rhombohedral Sn2HfSe6 [#148], +2.4% strain applied along the [11-20] axis by vdW-DF-cx -> density of states within about 0.2 eV of the Fermi level 0.143 states/eV per atom